When a (110) slab of Co1 Cr1 (P4/mmm, #123) (film thickness 8.6 Å) is calculated with PBEsol (remark: doubtful), the γ_surf is 3.6 J/m².

When a neutral Zn vacancy in MgZn2As2P4 (P-42m) (36-atom cell) is calculated with r2SCAN, the DOS within ~0.4 eV of E_F is 0.390 states/eV per atom.

When a (100) slab of ordered Ta₀.₅Nb₀.₅N (Imm2, #44) (film thickness 4.4 Å) is calculated with WC (remark: doubtful: it includes the strain energy of another functional's geometry), the γ_surf is 3.5 J/m².

When a (10-10) slab of Mo1 N2 V1 (P-3m1, #164) (film thickness 7.3 Å) is calculated with PET-OMat-S (machine-learned potential), the γ_surf is 2.0 J/m².

When ordered Cd₀.₅Zn₀.₅Se (R3m, #160) is calculated with PBE, the volume per atom is 26 Å3/atom.

We ran r2SCAN+D3(BJ) on a substitutional tantalum impurity at the niobium site in Mo1 Nb1 S4 (Cm, #8) (25% Ta doping) (remark: doubtful) and found that its DOS within ~0.4 eV of E_F is 0.400 states/eV per atom.

When a substitutional nitrogen impurity at the carbon site (next to 4 Si) in C2 Hf1 Si1 (P3m1, #156) (25% N doping) is calculated with LDA (remark: doubtful), the total magnetization of the cell is 0.343 μ_B and the largest local magnetic moment (spin contribution) is 0.059 μ_B.

When As1 Ga1 In1 Sb1 (R3m, #160) is calculated with PBE, the unit-cell edge length a is 4.381 Å, the c is 21.66 Å, the ρ is 5.277 g/cm3, the mean NN distance is 2.652 Å and the smallest interatomic separation is 2.627 Å.

When a neutral nitrogen vacancy defect (next to 3 Hf and 3 Ti) in Hf1 N3 Ti2 (P-3m1, #164) (24 atoms per supercell) is calculated with PBE, the mean outward NN displacement Δr around the defect is 0.038 Å and the largest atomic shift in the host crystal is 0.067 Å.

When ordered W₀.₅Mo₀.₅Si₂ (Cmme, #67) is calculated with PBE, the computed band gap E_g is 0.0 eV.

We ran PBE on a (010) slab of Na2 O2 Pt1 (Immm, #71) (film thickness 9.3 Å) and found that its mean NN distance is 2.150 Å, its film thickness (nucleus to nucleus) is 6.917 Å and its smallest interatomic separation is 2.063 Å.

When a (010) slab of ordered Zr₀.₅Ti₀.₅N (Pmmn, #59) (film thickness 4.4 Å) is calculated with SevenNet-0 (machine-learned potential), the γ_surf is 1.3 J/m².

When a (010) slab of diaspore (HAlO₂) (Pnma, #62) (film thickness 7.1 Å) is calculated with TPSS, the computed minimum direct energy gap is 4.191 eV.

When the (101) surface of La2Pd2Cd (P4/mbm) (5.3 Å film) is calculated with MACE-MPA-0 (machine-learned potential), the γ_surf is 0.9 J/m².

We ran PBE on a neutral O vacancy (site 1 of 2) in SiO2 (I-4) (36-atom cell, O-rich) (remark: doubtful: it includes the strain energy of another functional's geometry) and found that its formation energy E_f is 5.1 eV.

We ran PBE on a neutral In vacancy (site 1 of 2) in In2ScN3 (Cmc21) (24-atom cell, from the pure elements) and found that its formation energy E_f is 6.1 eV.

When a (110) slab of TiO₂(B) (C2/m, #12) (film thickness 7.2 Å) is calculated with r2SCAN, the computed band gap E_g is 3.3 eV. In the lab, TiO2 (TiO2 (B), C2/m) shows a band gap of 3.0 eV (n-type).

When ordered NiGe₀.₅Si₀.₅ (Pmm2, #25) is calculated with PBE, the unit-cell edge length a is 3.147 Å, the lattice parameter b is 3.335 Å, the c is 4.785 Å, the ρ is 7.211 g/cm3, the mean NN distance is 2.361 Å and the mean nearest-neighbour (NN) distance of nickel for a coordination number of 10 is 2.554 Å.

When a (11-20) slab of ordered Sc₀.₅Al₀.₅N (R-3m, #166) (film thickness 7.6 Å) is calculated with PBEsol, the mean NN distance is 2.034 Å, the film thickness (nucleus to nucleus) is 6.218 Å and the smallest interatomic separation is 1.933 Å.

When ordered Ge₁.₅Si₁.₅N₄ (Imm2, #44) is calculated with LDA, the conduction-band effective mass is 0.36 m₀.

We ran EAM (force field) on Mo2 Pd1 Pt3 (Pmm2, #25) and found that its volume per atom is 15 Å3/atom.

When a (11-20) slab of ordered Cd₀.₅Hg₀.₅S (R3m, #160) (film thickness 6.2 Å) is calculated with HSE06@PBE, the CBM depth below vacuum is 4.1 eV.

When a (110) film of Co (about 8 Å thick, with Ni for the outermost Co) is calculated with PBE, the DOS within ~0.2 eV of E_F is 1.254 states/eV per atom, the spin polarisation near the Fermi level is -78.19 % and the largest local magnetic moment (spin contribution) is 1.745 μ_B.

When a (110) slab of Cd1 Na2 Pb1 (F-43m, #216) (film thickness 8.0 Å) is calculated with r2SCAN+SOC, the DOS within ~0.2 eV of E_F is 0.349 states/eV per atom.